DFT results

Q: What does r2SCAN ΔSCF on r2SCAN+rVV10 geometries give for a surface Zn atom (bonded to 4 O; 1.3 Å below the adsorbate-free surface's top heavy atom; one of 2 alike) beside intact adsorbed BF3 on hydroxylated wurtzite ZnO(0001), with 5.6 bridging OH per nm² (coverage 0.92 per nm²) (remark: its lab check passed, but had no case like this; the slab has an unscreened polarization field; the slab's own field lowers the top's lines by roughly 0.2 eV against the substrate's; its calibration, in a metal, may not carry over; a bond of the surface opens)?
A: The BE(Zn 2p3/2) relative to E_vac of the surface prior to adsorption (single-line experimental calibration) is 1024.44 eV.